At the rev-vdW-DF2 level, Al3B3N5P [Amm2] shows a lattice constant a of 6.174 Å, a lattice constant b of 2.730 Å, a lattice constant c of 16.28 Å, a density of 2.595 g/cm³ and a mean distance to the nearest neighbour of 1.609 Å.